formula  symmetry  system  method  remark  Pd–P nearest-neighbour bond length for charge -1 [Å]  displacement of Pd from the lattice site in charge state -1 [Å]
ordered In₀.₅Al₀.₅P  P-4m2  substitutional Pd on the In site (Pd_In)  r2SCAN  this charge state isn't settled  2.40  0.02